When Fe2Y (Fd-3m) is measured, the saturation moment per atom is 0.967 μB (cubic, magnetization). At the optB86b-vdW level, cubic Laves phase Fe2Y shows a magnetic moment per atom of 0.98 μ_B/atom. According to OFR2, A15 vanadium-gallium has a magnetic moment per atom of 0.27 μ_B/atom. At the revTPSS level, dhcp La (P63/mmc) shows a magnetic moment per atom of 0.00 μ_B/atom. According to rVV10, MnAl2O4 spinel (Fd-3m) (remark: in its own antiferromagnetic order) has a magnetic moment per atom of 0.00 μ_B/atom.